DFT results

We ran HSE06//r2SCAN+rVV10 on the removal of one surface atom as AlF3(g) on structurally rearranged OH-functionalized amorphous Al2O3 that has adsorbed 7.2 HF molecules per square nanometer (1.11 nm² supercell) (remark: not checked against measurements; a rebuilt layer, which a real surface needn't reach; an upper bound; one patch of a glass that a learned potential made) and found that its removal energy (at the easiest site found, with any ligands taken from the surface) is 2.84 eV.
When the removal of one surface atom as GaF3(g) on surface of amorphous InGaZnO4, initially clean, with HF adsorbed at an areal density of 7.7 nm⁻² (1.16 nm² supercell) is calculated with r2SCAN+rVV10 (remark: not checked against measurements; a rebuilt layer, which a real surface needn't reach; an upper bound; one patch of a glass that a learned potential made), the removal energy (at the easiest site found, with any ligands taken from the surface) is 4.16 eV.
We ran r2SCAN+rVV10 on the removal of one surface atom as CuBr(g) on initially bare Cu(110), after adsorbing 1.4 Br per nm² (0.72 nm² cell) (remark: not checked against measurements; an upper bound) and found that its removal energy (at the easiest site found, with any ligands taken from the surface) is 4.45 eV.
We ran r2SCAN+rVV10 on the removal of one surface atom as AlCl(g) on Cl/Al(100) with 9.4 Cl atoms nm⁻² adsorbed on the originally clean surface (1.27 nm² supercell) (remark: not checked against measurements; a rebuilt layer, which a real surface needn't reach; an upper bound) and found that its removal energy (at the easiest site found, with any ligands taken from the surface) is 2.37 eV.
We ran HSE06//r2SCAN+rVV10 on the removal of one surface atom as HfF4(g) on structurally rearranged, initially clean (001) face of monoclinic HfO2 that has adsorbed 17.1 HF molecules per square nanometer (1.05 nm² supercell) (remark: not checked against measurements; a rebuilt layer, which a real surface needn't reach; an upper bound) and found that its removal energy (at the easiest site found, with any ligands taken from the surface) is 2.30 eV.
We ran RPBE//r2SCAN+rVV10 on the removal of one surface atom as H2O(g) on initially bare anatase TiO2(101), after adsorbing 7.8 HF per nm² (1.16 nm² cell) (remark: not checked against measurements; a rebuilt layer, which a real surface needn't reach; an upper bound) and found that its removal energy (at the easiest site found, with any ligands taken from the surface) is 0.42 eV.
We ran rev-vdW-DF2//r2SCAN+rVV10 on the removal of one surface atom as H2O(g) on hydroxylated bixbyite In2O3(111), with 3.4 bridging OH per nm², after adsorbing 3.4 HF per nm² (1.78 nm² cell) (remark: not checked against measurements; a rebuilt layer, which a real surface needn't reach; an upper bound) and found that its removal energy (at the easiest site found, with any ligands taken from the surface) is 1.27 eV.
We ran RPBE//r2SCAN+rVV10 on the removal of one surface atom as GeBr4(g) on Br/Ge(100), coverage 4.7 Br nm⁻², adsorbed on the clean p(2×2) buckled-dimer reconstruction (1.28 nm² supercell) (remark: not checked against measurements; an upper bound) and found that its removal energy (at the easiest site found, with any ligands taken from the surface) is 2.77 eV.